{"formula": "NaCuZr₂F₁₁", "sg": "P1̄", "xc": "r2SCAN and HSE06", "electronic dielectric constant": 2.17, "phonon contribution to the static permittivity": 5.68, "real part of the refractive index": 1.47, "n_max − n_min": 0.018, "normal-incidence reflectance below the band gap": 0.037, "electronic polarizability [Å³ per formula unit]": 14.1}
{"formula": "K₅La₄Si₄O₁₆F", "sg": "I4̄", "case": "at 300 K", "xc": "r²SCAN", "lattice heat conductivity [W m-1 K-1]": 1.8, "isotopically pure lattice thermal conductivity [W m-1 K-1]": 1.8, "phonon thermal conductivity for a grain size of 100 nm [W m-1 K-1]": 1.5, "lattice thermal diffusivity α_L [mm²/s]": 0.85, "heat capacity at constant volume (C_v) [MJ/(m³ K)]": 2.18, "heat-capacity-weighted mean anharmonic linewidth relative to frequency (%)": 2.4}
{"formula": "Ag₂GaAlS₄", "sg": "I4̄", "case": "electron carriers", "xc": "HSE06+SOC", "absolute Seebeck coefficient S(T = 600 K) at doping level N = 1e+18 cm⁻³ [μV K⁻¹]": -391, "absolute Seebeck coefficient S(T = 600 K) at doping level N = 1e+19 cm⁻³ [μV K⁻¹]": -202, "absolute Seebeck coefficient S(T = 600 K) at doping level N = 1e+20 cm⁻³ [μV K⁻¹]": -66}
{"formula": "rutile TiO2", "sg": "P42/mnm", "case": "O 1s core level", "xc": "HSE", "core-level binding energy referenced to the VBM [eV]": 526.69}
{"formula": "Ba2Cu2Cd2S5", "sg": "C2/m", "xc": "r²SCAN", "single-axis rms displacement u_rms (Ba, 298 K) [angstrom]": 0.109, "single-axis rms displacement u_rms (Cu, 298 K) [angstrom]": 0.138, "single-axis rms displacement u_rms (Cd, 298 K) [angstrom]": 0.124, "single-axis rms displacement u_rms (S, 298 K) [angstrom]": 0.111}
{"formula": "MgCrVS4", "sg": "Imma", "xc": "r²SCAN", "centroid of the Mg-projected phonon DOS [cm^-1]": 262, "centroid of the Cr-projected phonon DOS [cm^-1]": 230, "centroid of the V-projected phonon DOS [cm^-1]": 195, "centroid of the S-projected phonon DOS [cm^-1]": 255}
{"formula": "Cu₃GeO₄", "sg": "Pmn2₁", "xc": "r²SCAN", "rms vibrational amplitude of Cu in the a direction at 298 K [angstrom]": 0.101, "rms displacement of Cu along the b axis at 298 K [angstrom]": 0.099, "u_rms,∥c(Cu, 298 K) [angstrom]": 0.144, "rms vibrational amplitude of Ge in the a direction at 298 K [angstrom]": 0.074, "rms displacement of Ge along the b axis at 298 K [angstrom]": 0.075, "u_rms,∥c(Ge, 298 K) [angstrom]": 0.106}
{"formula": "Ba2WS5", "sg": "I4mm", "xc": "r2SCAN+rVV10", "average self-force constant of Ba [N/m]": 53, "average self-force constant of W [N/m]": 379, "average self-force constant of S [N/m]": 126}